Simulation summary

With r2SCAN+rVV10, we obtain for the etch step *OH + *OH → *O + H2O(g) (H2O forming from OH and a neighbouring OH; once the site has reacted with 2 HBr) on (110)-oriented RuO2 with a clean surface (periodic surface cell, 1.18 nm² in area) (remark: not checked against measurements; other bonds change too; r2SCAN+rVV10's magnetism here may be an artefact; the initial surface may have a lower form) a ΔE_r to the separated products at the best site found of 2.02 eV.

Calculations on a C atom (bonded to 3 H and C; 2.9 Å above the adsorbate-free surface's top heavy atom; one of 2 alike) of intact adsorbed SiH2(NEt2)2 on (2×2)-O_hcp/Ru(0001) at θ_O = 0.25 (adsorption density 0.57 nm⁻²) with r2SCAN on r2SCAN+rVV10 geometries (remark: partly dissociated, with a bond stretched by over 18%; at best metastable, as a reacted form is lower; a bond of the surface opens) yield an initial-state Bader charge of C (no core hole) of 0.02 e, a Bader charge on C in the core-hole state, including the charge of the hole of -1.09 e, a change in adsorbate Bader electron population from the ground state to the core-hole state (overestimates electron transfer) of 0.43 and a range of initial-state C 1s core-level shifts among like atoms (max − min) of 0.14 eV.

Calculations on GeH4 adsorption on NH2- and H-covered Si(100)-2×1, one NH2 and one H per dimer, all NH2 on the same side of the row (not dissociated, surface concentration 0.85E14 cm-2) with ωB97M-V//r2SCAN+rVV10 (remark: not checked against measurements) yield an E_ads (negative for stable adsorption) of -0.24 eV.

With r2SCAN with semicore states, we obtain for an O atom (bonded to 3 In at 2.10 to 2.14 Å) in In-Ga-O in the amorphous phase (In:Ga at. ratio 1:1) (defect-free, melt-quenched sample 7) (remark: such values missed their lab check; a learned potential made the glass) a ¹⁷O NMR quadrupolar coupling parameter C_Q of 5.26 MHz.

With r2SCAN-D4/SMD//B3LYP-D4, we obtain for the reaction Ge(GeH3)(OH)2-GeH3 + HF2⁻ (Ge-Ge cleavage, aqueous, Ge cluster model) (extra explicit waters: 3, etchant: 1 M, mechanism: associative) (remark: this method missed its lab check; the change with temperature is unreliable; ωB97M-V's barriers for Ge and SiGe are far above those from measured etch rates) a log10 k (Eyring, per bond, k in s⁻¹, 80 °C, 1 M etchant) of -3.9.

With r²SCAN, we obtain for an O atom (bonded to 2 Ga and 1 Zn; 2.49 Å from the defect) at interstitial H (charge -1; as H on metal; nearest metals Ga at 1.6 Å, Zn at 2.1 Å, Zn at 2.8 Å, Ga at 2.9 Å and Zn at 3.5 Å) in Ga-Zn-O in the amorphous phase (Ga:Zn at. ratio 2:1) (remark: not checked against measurements; a learned potential made the glass; usually not the lowest form at this charge; includes a lasting rearrangement of the glass; without the cell's charged background, about 0.2 eV higher per unit of positive charge; with the core hole its sign may differ) an initial-state O 1s core-level shift (CLS) from the mean O binding energy in the defect-free film of -0.42 eV and an initial-state O 1s core-level shift (CLS) from the same atom's binding energy in the pristine structure of -0.24 eV.

Calculations on Si_Al in Mo3Al in Pm-3n (chemical potentials bounded by the elemental phases or spontaneous vacancy formation, competing compounds not considered) with PBEsol on r2SCAN geometries (remark: not checked against measurements) yield a solution energy of Si under Mo-rich conditions, relative to bulk Si of -1.48 eV and a solution energy of Si under Al-rich conditions, relative to bulk Si of -0.53 eV.

Calculations on N on O's site next to a vacancy of Mg in MgO in Fm-3m (charge -1, spin 1, about C2v symmetry, nucleus: Mg with 5 O at 2.01 to 2.09 Å and 1 N at 2.24 Å, 2.24 Å from the atom with the most spin) with HSE06 yield a ²⁵Mg quadrupolar coupling constant C_Q of 4.64 MHz, an EFG asymmetry (V_xx − V_yy)/V_zz of 0.05, a Voronoi spin population of the atom of 0.031 electrons, a s-orbital spin population in the atom's PAW sphere of 0.001 electrons, a p-projected spin magnetization within the atom's PAW sphere of 0.005 electrons and a d-orbital spin population in the atom's PAW sphere of 0.004 electrons.

With transition-state theory on RPBE//r2SCAN+rVV10, we obtain for the reaction N-H* + N-Ga(NH2)2* → (N)2Ga(NH2)* + NH3 (condensation; following N-H* + GaMe3 → N-GaMe2* + CH4 and then N-GaMe2* + NH3 → N-GaMe(NH2)* + CH4 and then N-GaMe(NH2)* + NH3 → N-Ga(NH2)2* + CH4; the grafted Ga is bonded to one N and one NH2 of the surface) on AlN(10-10) surface with every top-layer Al capped by one NH2 and every top-layer N capped by one H (slab model with a 0.93 nm² lateral cell) (remark: not checked against measurements; the products lie above the transition state) a log10[k(100 °C)/s⁻¹] of 2.8, a log10[k(200 °C)/s⁻¹] of 4.8, a log10[k(300 °C)/s⁻¹] of 6.2 and a log10[k(400 °C)/s⁻¹] of 7.1.

With r2SCAN+rVV10, we obtain for the reaction Zn* + 2 F* + 2 PMe3(g) → ZnF2(PMe3)2(g) at the added Zn atom (originally bonded to 5 F) on ZnF2(110) with one added ZnF2 unit (periodic surface cell, 1.65 nm² in area) (remark: not checked against measurements) an overall reaction energy per removed atom of 0.44 eV.

With r2SCAN+rVV10, we obtain for polar Pca2₁ ZrO2 containing Sc on 12.5% of cation sites together with compensating O-site vacancies on 3.12% of O sites (single-domain (001) epitaxial film at -2% in-plane biaxial strain, single Zr28Sc4O62 SQS, 1 ∥ long axis, 3 ∥ polarization defined relative to the fluorite phase) (remark: not checked against measurements; the polar phase is strongly distorted) an elastic constant C11 of 343 GPa, an elastic constant C22 of 422 GPa, an elastic constant C33 of 429 GPa, an elastic constant C23 of 166 GPa, an elastic constant C13 of 96 GPa and an elastic constant C12 of 200 GPa.

With r2SCAN + Kubo-Greenwood on PBEsol geometries, we obtain for atomic site-swapping disorder in Al2La in Fd-3m (LRO parameter 0.01, ordered = 1, random = 0, no phonons, orientation-averaged) (remark: not checked against measurements; the lattice partly rebuilt itself on relaxing; a cell changed shape, which a film might not allow; not fully relaxed) a residual resistivity ρ_0 of 164 uOhm cm.

Calculations on BBr* → B* + Br* on Mo(111) with harmonic transition-state theory on r2SCAN+rVV10//rev-vdW-DF2 (remark: the same calculation in rev-vdW-DF2 missed its lab check on barriers; no saddle, as the path falls straight to the products; a reactant or product has no intact minimum) yield a log10 k_b (s⁻¹ per site, unit coverages) at 300 °C of -38.3.

With rev-vdW-DF2, we obtain for SiH3Cl* dissociating to SiH2Cl* + H* on Co/Si-terminated CoSi(100) at 0.6 iPr-dad/nm² (1.56 nm² cell, iPr-dad: 1,4-diisopropyl-1,4-diazabutadiene) (remark: this method missed its lab check on clean surfaces' barriers) an activation barrier for the back reaction starting from separately adsorbed products of 0.64 eV and an E_TS − E(gas-phase reactant) of -1.41 eV.

With LAK on r2SCAN geometries, we obtain for an O atom (bonded to 3 Ga; 2.88 Å from the defect) at an O vacancy holding one H (charge +1; as H on metal; the missing O was bonded to 3 Ga; nearest metals Ga at 1.6 Å, Ga at 2.8 Å, Ga at 2.9 Å, In at 3.1 Å and Ga at 3.5 Å) in amorphous In-Ga oxide (In:Ga = 1:2) (remark: such values missed their lab check; a learned potential made the glass) a ¹⁷O NMR quadrupolar coupling parameter C_Q of 4.90 MHz.

Calculations on Mn_Sb in rhombohedral antimony(III) telluride in R-3m with r2SCAN+rVV10 with HSE06 band edges (remark: a further charge may be stable; this method missed its lab check) yield a most positive thermodynamically stable charge state of 0.00 e and a q_min (lowest stable charge state) of -1 e.

Calculations on an O atom (bonded to 1 In and 3 Zn; 3.68 Å from the defect) at interstitial H (charge -1; as a hydroxyl; nearest metals Zn at 2.2 Å, Zn at 2.4 Å, Zn at 2.5 Å, In at 2.7 Å and In at 2.7 Å) in In-Zn-O in the amorphous phase (In:Zn at. ratio 1:2) with r²SCAN (remark: not checked against measurements; a learned potential made the glass; metals trap two of the electrons, and in HSE06 such forms are almost never as stable as charge +1; includes a lasting rearrangement of the glass; without the cell's charged background, about 0.2 eV higher per unit of positive charge; with the core hole its sign may differ) yield an initial-state O 1s core-level shift (CLS) from the mean O binding energy in the defect-free film of 0.16 eV and an initial-state O 1s core-level shift (CLS) from the same atom's binding energy in the pristine structure of 0.09 eV.

With r2SCAN molecular dynamics, we obtain for one impact of a neutral 35 eV Ar atom on Cl-dosed clean Cu(111), 9.1 Cl atoms/nm² (θ_i = 0°, b = 0.84 Å from Cl at +1.6 Å and 0.17 Å from Cu at −0.4 Å relative to the top, T_slab = 0 K, at max force on the projectile) (remark: one trajectory, not a mean) a total force on the impinging particle of 31.3 eV/Å and a projectile KE of 17.81 eV.

Calculations on the reaction CuCl* → Cu* + Cl* on Al-terminated θ-CuAl2(001) precovered with 19.2 H per nm² (slab area 1.46 × 10⁻¹⁴ cm² per cell) with harmonic transition-state theory on rev-vdW-DF2 (remark: this method missed its lab check on clean surfaces' barriers; the surface itself rearranges; the barrier may be too high, as the path starts above the reactants' lowest state; the saddle has no imaginary mode on a rigid slab; the layer rearranges into a higher form than its reference, and a lower one may exist; the saddle is mainly another motion than the bond's breaking) yield a log10 k_b (s⁻¹ per site, unit coverages) at 300 °C of 6.2.

Calculations on the reaction Ga* + F* + Zn(C2H5)2(g) → Ga(C2H5)* + ZnF(C2H5)(g) at a top Ga atom (originally bonded to 6 F) on GaF3(01-12) at its sixfold site (2.01 nm² cell) with r2SCAN+rVV10 (remark: not checked against measurements; a state may be metastable) yield a reaction energy ΔE for taking up the ligand of -0.54 eV.

With r²SCAN, we obtain for Os on Ti's site at the top of the slip by 1/3[-12-10] on (10-10) in Ti in P63/mmc (remark: this method probably overstates the magnetism) a nearest-neighbor distance of Os on the site nearest the fault plane of 2.474 Å and a distance between Os and its closest neighboring atom, far from the fault of 2.567 Å.

With r2SCAN with semicore states, we obtain for an O atom (bonded to 3 In and 2 Zn at 2.09 to 2.61 Å) in In-Zn-O in the amorphous phase (In:Zn at. ratio 5:1) (defect-free, melt-quenched sample 3) (remark: such values missed their lab check; a learned potential made the glass) a ¹⁷O NMR quadrupolar coupling parameter C_Q of 2.05 MHz.

Calculations on a free-standing (111) film of 5 cation layers cut from polar orthorhombic (Pca21) HfO2 (polar axis c, with 4 × (O added as a peroxide) on each face per 45 Å² cell) with LDA on r2SCAN+rVV10 geometries (remark: not checked against measurements; the relaxation didn't fully converge; unsure, as the film's gap is nearly or fully closed in r2SCAN+rVV10; without spin, though a triplet is lower in r2SCAN+rVV10; includes the effect of the field from its faces' net charge) yield a surface excess energy per unit area relative to the parent crystal and gaseous O2 at 0 K, averaged over both sides of 1.767 J m-2, an energy with respect to the bulk monoclinic (P21/c) phase and isolated O2 at 0 K of 543.8 meV per cation and an energy to add oxygen from O2 to the adsorbate-free film as peroxide, per added atom (negative if downhill) of 0.069 eV.

With GGA-PBEsol, we obtain for Sr- and Nb-codoped o-HfO2 (Pca2₁), Sr at 3.12% and Nb at 6.25% of the cation sublattice (zero external stress, one special quasi-random Hf29Nb2SrO64 cell, domain-wall-free switching with interchange of the spacer and polar layers) (remark: the same calculation in r2SCAN+rVV10 missed its lab check; another path to the same state is lower; real films switch at far lower fields) an ideal coercive field from the steepest point of the switching energy profile, forward of 14.4 MV/cm and a backward intrinsic coercive field (maximum-slope estimate from the switching path) of 12.6 MV/cm.

Calculations on the P_In–P_In pair in InP (indium(III) phosphide) (ground-state structure at each charge state q) with DD-r2SCAN yield a lowest principal elastic dipole moment at charge +2 and E_F = E_v (positive sign: defect expands the lattice) of -18.9 eV, an intermediate principal value of the force dipole tensor (elastic dipole, positive for dilation of the crystal) in the +2 charge state, E_F at the valence band top of -18.1 eV and a maximum principal elastic dipole, charge +2, E_F − E_VBM = 0 (positive for expansion) of 1.1 eV.

With CCSD(T)//ωB97X-D3(BJ), we obtain for the dissociation of gaseous Ni(CO)(PF3) into Ni(CO) and PF3 (remark: not checked against measurements; some of this molecule's thresholds have a large triples correction) a bond strength (BDE, 0 K) of 1.62 eV.

With r2SCAN molecular dynamics, we obtain for the recoil ejection of O from the surface of fluorinated bixbyite In2O3(111), 3.4 bridge-bonded F per nm² (O atom 1.83 Å below the topmost atom, with 4 O-In bonds to the surface, 8.18 eV recoil along the outward surface normal, 1.78 nm² cell, 0 K, single trajectory) a F_restoring on O at t = 62.97 fs of 0.48 eV/Å and a F_restoring on O at t = 79.06 fs of 0.19 eV/Å.

With LAK ΔSCF on r2SCAN geometries, we obtain for an O atom (neighbours Ga at 1.80 Å (which has 3 O), Ga at 1.86 Å (4 O), Zn at 1.99 Å (4 O); 2.76 Å from the defect) at an O vacancy (charge +2; the missing O was bonded to 2 Ga and 1 Zn; nearest metals Ga at 2.1 Å, Zn at 2.6 Å, Zn at 3.0 Å, Ga at 3.3 Å and Zn at 3.4 Å) in Ga-Zn-O in the amorphous phase (Ga:Zn at. ratio 1:5) (remark: not checked against measurements; a learned potential made the glass; without the cell's charged background, about 0.2 eV higher per unit of positive charge) a core-electron binding energy shift ΔCEBE of O 1s from the O mean in the defect-free film of 0.90 eV.

Calculations on polar orthorhombic (Pca21) HfO2 with Nd on 6.25% of the cation sites and compensating vacancies on 1.56% of the O sites ((001) film at -2% biaxial strain, one quasi-random Hf30Nd2O63 cell, lowest unconstrained path found for polarization reversal in 32 formula units) with HSE06 on r2SCAN+rVV10 geometries (remark: 4f levels left out) yield a calculated band gap (at the transition state) of 5.13 eV.

With DD-r2SCAN, we obtain for the Ge_Si–Zr_Si pair in alpha-quartz silicon dioxide in P3221 (spin-polarized, total moment 0 μB at charge state 0 and 1 μB at charge state -1) (remark: the same atoms are lower as another defect; the pair isn't bound at some charges; such values missed their lab check) a ΔE_rel at q = 0, initial geometry q = -1 of 3.44 eV.

Calculations on the reaction Al* + 3 F* + 2 H2(g) → Al vacancy + AlH2F(g) + 2 HF(g) at a top Al atom (originally bonded to 6 F) on (01-12) surface of α-AlF3 at its hexacoordinate site (periodic surface cell, 1.92 nm² in area) with ωB97M-V//r2SCAN+rVV10 (remark: r2SCAN+rVV10 missed its lab check on which materials etch) yield an overall reaction energy per removed atom of 8.78 eV.

Calculations on Co_i in GaAs (gallium(III) arsenide) (charge +1, spin 1, about Td symmetry, nucleus: As with 4 Ga at 2.47 to 2.49 Å and 1 Co at 2.83 Å, 2.83 Å from the atom with the most spin, mean of 6 alike) with HSE06 yield an eQV_zz/h at the ⁷⁵As nucleus of 30.5 MHz, an EFG asymmetry (V_xx − V_yy)/V_zz of 0.13, a Voronoi spin population of the atom of 0.000 electrons, a s-orbital spin population in the atom's PAW sphere of 0.003 electrons, a p-projected spin magnetization within the atom's PAW sphere of -0.001 electrons and a d-orbital spin population in the atom's PAW sphere of 0.001 electrons.